Computed values

GGA-PBEsol predicts that YbPdBi [F-43m] has an electronic density of states near the Fermi level (within about 0.2 eV) of 6.036 states/eV per atom and a Fermi velocity averaged over the Fermi surface of 0.522 10⁵ m/s.
WC gives a thin film exposing the (101) face of PdTi2 (approximately 12 Å thick, with Mg on the outermost Ti sites) an electronic density of states near the Fermi level (within about 0.2 eV) of 0.878 states/eV per atom.
vdW-DF2 predicts that the ZnMg2Ba3 (110) surface [P4/mmm, no. 123] (thickness t = 11.6 Å) (remark: doubtful) has an electronic density of states near the Fermi level (within about 0.2 eV) of 1.187 states/eV per atom.
SOGGA predicts that the (100) surface of Rh3Pt7 [C2/m] (20.6 Å film) has an electronic density of states near the Fermi level (within about 0.2 eV) of 1.894 states/eV per atom.
HSE gives the Al4Ta2Zr (101) surface [I4/mmm, no. 139] (thickness t = 4.2 Å) an electronic density of states near the Fermi level (within about 0.2 eV) of 0.655 states/eV per atom.
r2SCAN+rVV10 gives the MnW4 (100) surface [I4/m, no. 87] (thickness t = 10.3 Å) an electronic density of states near the Fermi level (within about 0.2 eV) of 0.640 states/eV per atom, a spin polarization around the Fermi energy of -0.46 % and a highest spin moment of any atom of 3.651 μB.
MGGAC predicts that the (11-20) surface of AuInBi [P63mc] (9.0 Å film) has an electronic density of states near the Fermi level (within about 0.2 eV) of 0.338 states/eV per atom.
r²SCAN predicts that the AuMn2C (11-20) surface [R-3m, no. 166] (thickness t = 5.8 Å) has an electronic density of states near the Fermi level (within about 0.2 eV) of 0.542 states/eV per atom, a spin polarization around the Fermi energy of -20.80 % and a highest spin moment of any atom of 3.367 μB.
HSE predicts that the Zr2Hf3C2N3 (110) surface [I4mm, no. 107] (thickness t = 6.8 Å) has an electronic density of states near the Fermi level (within about 0.2 eV) of 0.186 states/eV per atom.
HSE12s gives the MoTaN (110) surface [P4/nmm, no. 129] (thickness t = 10.8 Å) an electronic density of states near the Fermi level (within about 0.2 eV) of 0.295 states/eV per atom.
GGA-PBEsol gives the (110) surface of Ti2CoZn [P4/mmm] (8.5 Å film) an electronic density of states near the Fermi level (within about 0.2 eV) of 1.044 states/eV per atom, a spin polarization around the Fermi energy of 20.36 % and a highest spin moment of any atom of 0.778 μB.
r2SCAN+SOC predicts that the (010) surface of Ti3Ru [Immm] (13.3 Å film) has an electronic density of states near the Fermi level (within about 0.2 eV) of 1.131 states/eV per atom.
v2-sregTM gives a thin film exposing the (0001) face of In3Ir2 (approximately 11 Å thick, with Ga on the outermost In sites) an electronic density of states near the Fermi level (within about 0.2 eV) of 0.493 states/eV per atom.
HSE predicts that a (110) film of Ca2PdAu (about 10 Å thick, with Ba for the outermost Ca) has an electronic density of states near the Fermi level (within about 0.2 eV) of 0.475 states/eV per atom.
r²SCAN predicts that the PtRu (11-20) surface [P-6m2, no. 187] (thickness t = 6.9 Å) has an electronic density of states near the Fermi level (within about 0.2 eV) of 1.438 states/eV per atom.
OFR2 gives the (001) surface of VNiGe [Pnma] (10.5 Å film) an electronic density of states near the Fermi level (within about 0.2 eV) of 0.831 states/eV per atom.